First-principles data

r²SCAN predicts that SrTh2N2F4 (P-3m1) has a density of 7.63 g/cm³, an energy above competing phases of 5 meV/atom and a cohesive energy of 6.47 eV/atom.

GGA-PBEsol predicts that hexagonal Pb₃Zr₅Sb (P6₃/mcm, hexagonal) has a density of 9.87 g/cm³ and a states at Fermi level of 0.43 per eV per atom.

r²SCAN predicts that monoclinic Cd₃Se₃O₁₀ (P2₁, monoclinic) has a density of 5.30 g/cm³, an energy above competing phases of -3 meV/atom and a cohesive energy of 3.53 eV/atom.

r²SCAN predicts that orthorhombic Hf₂BC (Cmcm, orthorhombic) has a density of 12.28 g/cm³, an energy above competing phases of 45 meV/atom, a cohesive energy of 7.57 eV/atom and a states at Fermi level of 0.27 per eV per atom.

r2SCAN+rVV10 predicts that orthorhombic BeKF₃ (Pnma, orthorhombic) has a density of 2.51 g/cm³, an energy above competing phases of 4 meV/atom and a cohesive energy of 4.90 eV/atom.

r2SCAN+rVV10 predicts that trigonal GaBaGeH (P3m1, trigonal) has a density of 5.57 g/cm³, an energy above competing phases of -38 meV/atom and a cohesive energy of 3.55 eV/atom.

GGA-PBE gives tetragonal NbZrSb (P4/nmm, tetragonal) a density of 8.00 g/cm³, an energy above competing phases of 15 meV/atom, a cohesive energy of 5.80 eV/atom and a states at Fermi level of 0.65 per eV per atom.

r2SCAN+rVV10 gives hexagonal Pd₂Ba₂I (P6₃/mmc, hexagonal) a density of 6.10 g/cm³, an energy above competing phases of -7 meV/atom, a cohesive energy of 4.02 eV/atom and a states at Fermi level of 0.34 per eV per atom.

r2SCAN+rVV10 gives RbInTe2 (I4/mcm) a density of 5.27 g/cm³, an energy above competing phases of -85 meV/atom and a cohesive energy of 3.02 eV/atom.

r²SCAN predicts that hexagonal NaRaCO₃F (P6̄, hexagonal) has a density of 5.18 g/cm³ and a cohesive energy of 5.32 eV/atom.

r2SCAN+rVV10 gives monoclinic TlRbTeO₃ (P2₁/c, monoclinic) a density of 6.22 g/cm³ and a cohesive energy of 3.71 eV/atom.

r2SCAN+rVV10 predicts that hexagonal Ni₂AsPo₂ (P6₃/mmc, hexagonal) has a density of 9.51 g/cm³, a cohesive energy of 3.71 eV/atom and a states at Fermi level of 0.57 per eV per atom.

r2SCAN+rVV10 predicts that hexagonal Hg₃Sr (P6₃/mmc, hexagonal) has a density of 10.86 g/cm³, an energy above competing phases of -18 meV/atom, a cohesive energy of 1.52 eV/atom and a states at Fermi level of 0.50 per eV per atom.

r²SCAN gives orthorhombic TlHCO₂ (Cmcm, orthorhombic) a density of 5.45 g/cm³, an energy above competing phases of 123 meV/atom and a cohesive energy of 4.47 eV/atom.

GGA-PBEsol gives trigonal Ti₂NaN₃ (P3̄m1, trigonal) a density of 4.26 g/cm³.

r²SCAN gives Pd3AgH (Pm-3m) a density of 11.04 g/cm³, an energy above competing phases of -18 meV/atom, a cohesive energy of 3.59 eV/atom and a states at Fermi level of 0.69 per eV per atom.

r²SCAN predicts that Ti2CdC (P63/mmc) has a density of 6.13 g/cm³, an energy above competing phases of 14 meV/atom, a cohesive energy of 5.14 eV/atom and a states at Fermi level of 0.46 per eV per atom.

r²SCAN gives tetragonal CoLuC₂ (P4/nmm, tetragonal) a density of 10.04 g/cm³, an energy above competing phases of 57 meV/atom, a cohesive energy of 6.38 eV/atom and a states at Fermi level of 0.15 per eV per atom.

r²SCAN gives CsGaOI2 (Pbcm) a density of 4.42 g/cm³, an energy above competing phases of 124 meV/atom and a cohesive energy of 3.25 eV/atom.

r2SCAN+rVV10 gives BaCuSbF (P4/nmm) a density of 6.33 g/cm³, a cohesive energy of 4.41 eV/atom and a states at Fermi level of 0.32 per eV per atom.

r²SCAN gives Zr4C2S3 (R3m) a density of 5.15 g/cm³, an energy above competing phases of 127 meV/atom, a cohesive energy of 6.63 eV/atom and a states at Fermi level of 0.57 per eV per atom.

r²SCAN gives hexagonal ZrLiTe₂ (P6₃/mmc, hexagonal) a density of 5.82 g/cm³, a cohesive energy of 4.08 eV/atom and a states at Fermi level of 0.17 per eV per atom.

In experiments on Al3Y (phase not stated), the density is 3.613 g/cm³ (X-ray density). BEEF-vdW gives L12 Al₃Y a density of 3.67 g/cm³ and a states at Fermi level of 0.33 per eV per atom.

When BCN (hexagonal) is measured, the density is 2.257 g/cm³ (powder, X-ray density, sample 1 of 3, X-ray diffraction). r2SCAN+rVV10 predicts that orthorhombic BCN (Imm2, orthorhombic) has a density of 2.18 g/cm³, an energy above competing phases of 121 meV/atom and a cohesive energy of 7.09 eV/atom.

GGA-PBEsol predicts that MoReO6 (P4mm) has a density of 5.85 g/cm³ and a states at Fermi level of 0.17 per eV per atom.

Experimentally, MoK2O4 (C2/m) has a density of 3.105 g/cm³ (monoclinic, X-ray powder diffraction). r²SCAN gives monoclinic MoK₂O₄ (C2/m, monoclinic) a density of 3.12 g/cm³, an energy above competing phases of -135 meV/atom and a cohesive energy of 4.95 eV/atom.

r²SCAN gives tetragonal Cu₁₈Li₄Na₃ (P4/mmm, tetragonal) a density of 5.42 g/cm³, an energy above competing phases of 43 meV/atom and a states at Fermi level of 0.32 per eV per atom.

r2SCAN+rVV10 predicts that orthorhombic AlLu (Cmcm, orthorhombic) has a density of 7.58 g/cm³, an energy above competing phases of 33 meV/atom, a cohesive energy of 4.58 eV/atom and a states at Fermi level of 0.59 per eV per atom.

r²SCAN gives cubic NbAlBa₂O₆ (Fm3̄m, cubic) a density of 6.42 g/cm³, an energy above competing phases of 10 meV/atom and a cohesive energy of 6.34 eV/atom.

r²SCAN gives cubic KPo₂ (Fd3̄m, cubic) a density of 6.47 g/cm³, an energy above competing phases of 170 meV/atom, a cohesive energy of 2.21 eV/atom and a states at Fermi level of 0.40 per eV per atom.

r2SCAN+rVV10 gives tetragonal BiTlF₄ (P4/mmm, tetragonal) a density of 7.83 g/cm³, an energy above competing phases of 49 meV/atom and a cohesive energy of 3.79 eV/atom.

Experimentally, Th2SbN2 (I4/mmm) has a density of 9.17 g/cm³ ((Na0.25Bi0.75)2O2Cl type, X-ray density). r²SCAN gives Th2SbN2 (I4/mmm) a density of 8.94 g/cm³, an energy above competing phases of -28 meV/atom, a cohesive energy of 6.55 eV/atom and a states at Fermi level of 0.18 per eV per atom.